DFT results

According to r2SCANh, Ca16La7BeSb8O48 (space group P1) has a calculated band gap of 1.49 eV.
At the HSEsol level, hexagonal GeO₂ shows a formation energy of -1.74 eV per atom. In experiments on GeO2 (P3121), the formation enthalpy is -132.2 kcal/mol (hexagonal, 298 K).